## Sc3Rh2Ga9 (Immm, #71)
DFT (r2SCAN) results
intraband plasma frequency: 3.07 eV
rms Fermi velocity ⟨v_F²⟩^(1/2): 4.25 ×10⁵ m/s
ρ·λ: 24.9 ×10⁻¹⁶ Ω m²
lowest free-carrier plasma energy: 2.72 eV
ωp,max: 3.48 eV
ρ × λ (best axis): 22.5 ×10⁻¹⁶ Ω m²

## Ca3CdON2 (P4/mmm, #123)
DFT (r2SCAN) results
E_f: -1.40 eV per atom

## Y3Ru2Au (P4/mmm)
DFT (r2SCAN) results
computed VBM–CBM gap: 0.00 eV

## VCo4Ni15 (P4/mmm)
DFT (r2SCAN) results
first-neighbor distance r(Co–Ni): 2.46 Å
shortest Ni–Ni distance: 2.47 Å
first-neighbor distance r(V–Ni): 2.47 Å